Calculated properties

clean (0001)-oriented α-Al₂O₃ surface, surface Al atom (bonded to 3 O, and to F of the adsorbate; 0.3 Å above the adsorbate-free surface's top heavy atom) beside intact adsorbed MoF6, θ = 0.73 nm⁻²; HSE06 ΔSCF on r2SCAN+rVV10 geometries (remark: its lab check passed, but had no case like this; partly dissociated, with a bond stretched by over 18%; its calibration, in a metal, may not carry over; at best metastable, as a reacted form is lower; a bond of the surface opens); E_B(Al 2p3/2) (adsorbate-free surface E_vac = 0, calibrated to one experimental line) 78.62 eV